First-principles data

Crystal & System & Theory & Remark & Result \\
\hline
amorphous In-Zn oxide (In:Zn = 2:1) & O atom (neighbours Zn at 2.12 Å (which has 4 O), In at 2.12 Å (6 O), In at 2.19 Å (6 O), In at 2.30 Å (6 O)), defect-free, quenched sample 6 & r2SCAN & not checked against measurements; a learned potential made the glass & initial-state O 1s binding-energy shift (relative to its element's mean in the defect-free film) -0.15 eV \\
amorphous ternary oxide containing gallium and zinc in a mole ratio of 2 to 1 & O atom (bonded to 2 Ga and 1 Zn; 2.32 Å from the defect) at an O vacancy with one H 2.3 Å away (charge -1; as H on metal; the missing O was bonded to 2 Ga and 1 Zn; the metals nearest to the vacant site are Zn at 1.2 Å, Ga at 1.7 Å, Ga at 2.5 Å, Ga at 3.0 Å and Ga at 3.1 Å) & r2SCAN & not checked against measurements; a learned potential made the glass; metals trap two of the electrons; without the cell's charged background, about 0.2 eV higher per unit of positive charge; with the core hole its sign may differ & initial-state O 1s binding-energy shift (relative to its element's mean in the defect-free film) -0.22 eV; initial-state O 1s binding-energy shift (relative to the same atom without the defect) -0.47 eV \\
non-crystalline Ga2O3 & O atom (bonded to 2 Ga; 2.62 Å from the defect) at an O vacancy (charge +2; the missing O was bonded to 3 Ga; nearest metals Ga at 1.9 Å, Ga at 2.1 Å, Ga at 2.4 Å, Ga at 3.5 Å and Ga at 3.5 Å) & r2SCAN & not checked against measurements; a learned potential made the glass; without the cell's charged background, about 0.2 eV higher per unit of positive charge; with the core hole its sign may differ & initial-state O 1s binding-energy shift (relative to its element's mean in the defect-free film) -0.73 eV; initial-state O 1s binding-energy shift (relative to the same atom without the defect) 0.35 eV \\
amorphous ternary oxide containing gallium and zinc in a mole ratio of 1 to 5 & O atom (bonded to 1 Ga and 3 Zn; 2.82 Å from the defect) at interstitial H (charge -1; as H on metal; nearest metals Zn at 1.6 Å, Zn at 1.7 Å, Zn at 2.7 Å, Zn at 2.9 Å and Zn at 3.0 Å) & r2SCAN & not checked against measurements; a learned potential made the glass; usually not the lowest form at this charge; includes a lasting rearrangement of the glass; without the cell's charged background, about 0.2 eV higher per unit of positive charge; with the core hole its sign may differ & initial-state O 1s binding-energy shift (relative to its element's mean in the defect-free film) 0.17 eV; initial-state O 1s binding-energy shift (relative to the same atom without the defect) 0.03 eV \\
amorphous In-Ga-Zn oxide (In:Ga:Zn = 10:1:1) & O atom (bonded to 3 In; 3.98 Å from the defect) at an O vacancy holding one H (charge +1; as H on metal; the missing O was bonded to 3 In and 1 Zn; nearest metals In at 2.2 Å, In at 2.3 Å, Zn at 2.7 Å, In at 2.7 Å and Zn at 3.6 Å) & r2SCAN & not checked against measurements; a learned potential made the glass; without the cell's charged background, about 0.2 eV higher per unit of positive charge; with the core hole its sign may differ & initial-state O 1s binding-energy shift (relative to its element's mean in the defect-free film) -0.04 eV; initial-state O 1s binding-energy shift (relative to the same atom without the defect) 0.00 eV \\
amorphous ternary oxide containing indium and zinc in a mole ratio of 5 to 1 & O atom (bonded to 4 In; 3.40 Å from the defect) at an O vacancy holding one H (charge +1; as H on metal; the missing O was bonded to 4 In; nearest metals In at 2.1 Å, In at 2.2 Å, In at 2.2 Å, In at 2.4 Å and In at 3.8 Å) & r2SCAN & not checked against measurements; a learned potential made the glass; includes a lasting rearrangement of the glass; without the cell's charged background, about 0.2 eV higher per unit of positive charge; with the core hole its sign may differ & initial-state O 1s binding-energy shift (relative to its element's mean in the defect-free film) 0.11 eV; initial-state O 1s binding-energy shift (relative to the same atom without the defect) -0.17 eV \\
amorphous ternary oxide containing indium and gallium in a mole ratio of 1 to 2 & O atom (bonded to 2 In and 1 Ga; 2.81 Å from the defect) at an O vacancy (charge 0; the missing O was bonded to 2 In and 2 Ga; nearest metals In at 1.8 Å, Ga at 2.1 Å, Ga at 2.1 Å, In at 2.6 Å and Ga at 3.3 Å) & r2SCAN & not checked against measurements; a learned potential made the glass; with the core hole its sign may differ & initial-state O 1s binding-energy shift (relative to its element's mean in the defect-free film) 0.28 eV; initial-state O 1s binding-energy shift (relative to the same atom without the defect) 0.42 eV \\
amorphous Ga-Zn oxide (Ga:Zn = 5:1) & O atom (bonded to 3 Ga; 2.51 Å from the defect) at an O vacancy (charge +2; the missing O was bonded to 3 Ga; nearest metals Ga at 2.2 Å, Ga at 2.3 Å, Ga at 2.4 Å, Ga at 2.9 Å and Ga at 3.3 Å) & r2SCAN & not checked against measurements; a learned potential made the glass; without the cell's charged background, about 0.2 eV higher per unit of positive charge; with the core hole its sign may differ & initial-state O 1s binding-energy shift (relative to its element's mean in the defect-free film) 1.18 eV; initial-state O 1s binding-energy shift (relative to the same atom without the defect) 0.72 eV \\
amorphous In-Ga-Zn-O (In:Ga:Zn = 3:1:1) & O atom (bonded to 3 In and 1 Ga; 2.84 Å from the defect) at an O vacancy holding two H (charge +2; as one H on metal and a hydroxyl; the missing O was bonded to 4 In; nearest metals In at 2.1 Å, In at 2.5 Å, In at 2.6 Å, In at 3.1 Å and In at 3.7 Å) & r2SCAN & not checked against measurements; a learned potential made the glass; without the cell's charged background, about 0.2 eV higher per unit of positive charge; with the core hole its sign may differ & initial-state O 1s binding-energy shift (relative to its element's mean in the defect-free film) 0.53 eV; initial-state O 1s binding-energy shift (relative to the same atom without the defect) 0.08 eV \\
amorphous In-Zn oxide (In:Zn = 1:2) & O atom (bonded to 2 In and 2 Zn; 2.88 Å from the defect) at an O vacancy (charge 0; the missing O was bonded to 3 In and 2 Zn; nearest metals Zn at 1.6 Å, In at 1.9 Å, In at 2.4 Å, Zn at 2.4 Å and In at 2.7 Å) & r2SCAN & not checked against measurements; a learned potential made the glass; includes a lasting rearrangement of the glass; with the core hole its sign may differ & initial-state O 1s binding-energy shift (relative to its element's mean in the defect-free film) 0.01 eV; initial-state O 1s binding-energy shift (relative to the same atom without the defect) -0.03 eV \\
amorphous In-Ga-Zn oxide (In:Ga:Zn = 1:4:1) & O atom (bonded to 1 Ga and 2 Zn; 3.57 Å from the defect) at an O vacancy holding one H (charge -1; as H on metal; the missing O was bonded to 1 In, 1 Ga and 1 Zn; nearest metals Zn at 2.2 Å, Ga at 2.2 Å, In at 2.5 Å, Ga at 2.8 Å and Zn at 3.1 Å) & r2SCAN & not checked against measurements; a learned potential made the glass; it may ionize in a larger cell; metals trap two of the electrons, and in HSE06 such forms are almost never as stable as charge +1; without the cell's charged background, about 0.2 eV higher per unit of positive charge; with the core hole its sign may differ & initial-state O 1s binding-energy shift (relative to its element's mean in the defect-free film) -0.38 eV; initial-state O 1s binding-energy shift (relative to the same atom without the defect) -0.01 eV \\
amorphous In-Ga oxide (In:Ga = 3:1) & O atom (bonded to 2 In and 1 Ga; 3.73 Å from the defect) at two interstitial H from a split H2 (charge 0; as one H on metal and a hydroxyl; the metals nearest to either H are In at 1.9 Å, In at 2.4 Å, Ga at 2.4 Å, In at 2.5 Å and In at 2.9 Å) & r2SCAN & not checked against measurements; a learned potential made the glass; with the core hole its sign may differ & initial-state O 1s binding-energy shift (relative to its element's mean in the defect-free film) -0.07 eV; initial-state O 1s binding-energy shift (relative to the same atom without the defect) 0.04 eV \\
amorphous In-Ga-Zn-O (In:Ga:Zn = 2:3:1) & O atom (bonded to 1 In and 2 Ga; 2.83 Å from the defect) at interstitial H (charge -1; as a hydroxyl; nearest metals Ga at 2.4 Å, Ga at 2.5 Å, In at 2.6 Å, Ga at 2.8 Å and In at 3.2 Å) & r2SCAN & not checked against measurements; a learned potential made the glass; the structure isn't a minimum in HSE06; metals trap two of the electrons, and in HSE06 such forms are almost never as stable as charge +1; without the cell's charged background, about 0.2 eV higher per unit of positive charge; with the core hole its sign may differ & initial-state O 1s binding-energy shift (relative to its element's mean in the defect-free film) 0.09 eV; initial-state O 1s binding-energy shift (relative to the same atom without the defect) -0.48 eV \\
amorphous ternary oxide containing gallium and zinc in a mole ratio of 1 to 1 & O atom (bonded to 2 Ga and 1 Zn; 3.94 Å from the defect) at an O vacancy (charge +2; the missing O was bonded to 2 Ga and 2 Zn; nearest metals Ga at 2.2 Å, Zn at 2.4 Å, Zn at 2.5 Å, Ga at 2.6 Å and Ga at 3.2 Å) & r2SCAN & not checked against measurements; a learned potential made the glass; without the cell's charged background, about 0.2 eV higher per unit of positive charge; with the core hole its sign may differ & initial-state O 1s binding-energy shift (relative to its element's mean in the defect-free film) 0.30 eV; initial-state O 1s binding-energy shift (relative to the same atom without the defect) 0.37 eV \\
amorphous ternary oxide containing indium and gallium in a mole ratio of 1 to 5 & O atom (bonded to 3 Ga; to 1 In and 2 Ga without the defect; 3.83 Å from the defect) at an O vacancy holding one H (charge -1; as H on metal; the missing O was bonded to 1 In and 2 Ga; nearest metals In at 1.8 Å, Ga at 2.0 Å, Ga at 2.2 Å, Ga at 3.3 Å and Ga at 3.5 Å) & r2SCAN & not checked against measurements; a learned potential made the glass; metals trap two of the electrons, and in HSE06 such forms are almost never as stable as charge +1; without the cell's charged background, about 0.2 eV higher per unit of positive charge; with the core hole its sign may differ & initial-state O 1s binding-energy shift (relative to its element's mean in the defect-free film) -0.13 eV; initial-state O 1s binding-energy shift (relative to the same atom without the defect) -0.01 eV \\
amorphous In-Ga-Zn oxide (In:Ga:Zn = 2:1:3) & O atom (bonded to 3 In and 1 Zn; 3.09 Å from the defect) at an O vacancy holding two H (charge 0; as two H on metals; the missing O was bonded to 2 In and 2 Zn; nearest metals In at 2.2 Å, In at 2.2 Å, Zn at 2.4 Å, Zn at 3.1 Å and Zn at 3.1 Å) & r2SCAN & not checked against measurements; a learned potential made the glass; with the core hole its sign may differ & initial-state O 1s binding-energy shift (relative to its element's mean in the defect-free film) -0.06 eV; initial-state O 1s binding-energy shift (relative to the same atom without the defect) -0.02 eV \\
a-InGaZnO4 obtained at a quenching rate of 270 K ps⁻¹ & O atom (bonded to 1 In, 2 Ga and 1 Zn; 2.53 Å from the defect) at an O vacancy with one H 4.0 Å away (charge +1; as H on metal; the missing O was bonded to 1 In and 2 Zn; the metals nearest to the vacant site are Zn at 1.8 Å, In at 2.2 Å, Zn at 2.3 Å, In at 2.8 Å and Ga at 3.1 Å) & r2SCAN & not checked against measurements; a learned potential made the glass; includes a lasting rearrangement of the glass; without the cell's charged background, about 0.2 eV higher per unit of positive charge; with the core hole its sign may differ & initial-state O 1s binding-energy shift (relative to its element's mean in the defect-free film) 0.12 eV; initial-state O 1s binding-energy shift (relative to the same atom without the defect) -0.21 eV \\
amorphous In-Ga-Zn oxide (In:Ga:Zn = 1:3:6) & O atom (bonded to 2 In and 2 Zn; 2.47 Å from the defect) at an O vacancy holding two H (charge 0; as two H on metals; the missing O was bonded to 3 In and 1 Zn; nearest metals Zn at 2.3 Å, In at 2.3 Å, In at 2.4 Å, In at 2.5 Å and In at 3.0 Å) & r2SCAN & not checked against measurements; a learned potential made the glass; with the core hole its sign may differ & initial-state O 1s binding-energy shift (relative to its element's mean in the defect-free film) 0.17 eV; initial-state O 1s binding-energy shift (relative to the same atom without the defect) -0.27 eV \\
amorphous ternary oxide containing indium and gallium in a mole ratio of 1 to 1 & O atom (bonded to 3 In and 1 Ga; 2.69 Å from the defect) at interstitial H (charge +1; as a hydroxyl; nearest metals Ga at 2.4 Å, In at 2.6 Å, In at 2.6 Å, In at 2.7 Å and In at 2.9 Å) & r2SCAN & not checked against measurements; a learned potential made the glass; without the cell's charged background, about 0.2 eV higher per unit of positive charge; with the core hole its sign may differ & initial-state O 1s binding-energy shift (relative to its element's mean in the defect-free film) 0.29 eV; initial-state O 1s binding-energy shift (relative to the same atom without the defect) 0.20 eV \\
non-crystalline In2O3 & O atom (bonded to 4 In; 3.12 Å from the defect) at interstitial H (charge +1; as a hydroxyl; nearest metals In at 2.4 Å, In at 2.4 Å, In at 2.5 Å, In at 2.7 Å and In at 3.5 Å) & r2SCAN & not checked against measurements; a learned potential made the glass; the structure isn't a minimum in HSE06; without the cell's charged background, about 0.2 eV higher per unit of positive charge; with the core hole its sign may differ & initial-state O 1s binding-energy shift (relative to its element's mean in the defect-free film) 0.06 eV; initial-state O 1s binding-energy shift (relative to the same atom without the defect) 0.34 eV \\
amorphous ternary oxide containing gallium and zinc in a mole ratio of 1 to 2 & O atom (bonded to 1 Ga and 3 Zn; 3.34 Å from the defect) at interstitial H (charge +1; as a hydroxyl; nearest metals Zn at 2.5 Å, Ga at 2.5 Å, Zn at 2.6 Å, Zn at 2.9 Å and Zn at 3.1 Å) & r2SCAN & not checked against measurements; a learned potential made the glass; without the cell's charged background, about 0.2 eV higher per unit of positive charge; with the core hole its sign may differ & initial-state O 1s binding-energy shift (relative to its element's mean in the defect-free film) -0.32 eV; initial-state O 1s binding-energy shift (relative to the same atom without the defect) 0.19 eV \\
amorphous In-Ga-Zn oxide (In:Ga:Zn = 4:1:1) & O atom (bonded to 3 In and 2 Zn; 3.55 Å from the defect) at interstitial H (charge +1; as a hydroxyl; nearest metals Ga at 2.6 Å, In at 2.6 Å, In at 2.8 Å, In at 3.0 Å and In at 3.3 Å) & r2SCAN & not checked against measurements; a learned potential made the glass; the structure isn't a minimum in HSE06; includes a lasting rearrangement of the glass; without the cell's charged background, about 0.2 eV higher per unit of positive charge; with the core hole its sign may differ & initial-state O 1s binding-energy shift (relative to its element's mean in the defect-free film) 0.10 eV; initial-state O 1s binding-energy shift (relative to the same atom without the defect) 0.15 eV \\
amorphous In-Ga-Zn oxide (In:Ga:Zn = 3:1:2) & O atom (bonded to 1 In, 1 Ga and 1 Zn; 3.91 Å from the defect) at interstitial H (charge -1; as a hydroxyl; nearest metals Ga at 2.3 Å, Zn at 2.6 Å, In at 2.7 Å, Ga at 2.8 Å and In at 2.8 Å) & r2SCAN & not checked against measurements; a learned potential made the glass; it may ionize in a larger cell; metals trap two of the electrons, and in HSE06 such forms are almost never as stable as charge +1; without the cell's charged background, about 0.2 eV higher per unit of positive charge; with the core hole its sign may differ & initial-state O 1s binding-energy shift (relative to its element's mean in the defect-free film) 0.26 eV; initial-state O 1s binding-energy shift (relative to the same atom without the defect) 0.09 eV \\
amorphous In-Ga-Zn-O (In:Ga:Zn = 2:1:2) & O atom (bonded to 1 In, 1 Ga and 1 Zn; 3.51 Å from the defect) at an O vacancy (charge 0; the missing O was bonded to 1 Ga and 3 Zn; nearest metals Zn at 1.2 Å, Ga at 1.9 Å, Zn at 2.3 Å, Zn at 2.6 Å and Zn at 3.6 Å) & r2SCAN & not checked against measurements; a learned potential made the glass; with the core hole its sign may differ & initial-state O 1s binding-energy shift (relative to its element's mean in the defect-free film) -0.29 eV; initial-state O 1s binding-energy shift (relative to the same atom without the defect) -0.04 eV \\
amorphous In-Ga-Zn-O (In:Ga:Zn = 2:1:1) & O atom (bonded to 2 In and 1 Zn; to 2 In and 2 Zn without the defect; 3.57 Å from the defect) at an O vacancy with one H 2.6 Å away (charge -1; as H on metal; the missing O was bonded to 2 In and 2 Zn; the metals nearest to the vacant site are Zn at 1.6 Å, In at 1.9 Å, In at 2.1 Å, Zn at 2.5 Å and Zn at 3.5 Å) & r2SCAN & not checked against measurements; a learned potential made the glass; metals trap two of the electrons, and in HSE06 such forms are almost never as stable as charge +1; without the cell's charged background, about 0.2 eV higher per unit of positive charge; with the core hole its sign may differ & initial-state O 1s binding-energy shift (relative to its element's mean in the defect-free film) -0.49 eV; initial-state O 1s binding-energy shift (relative to the same atom without the defect) -0.39 eV \\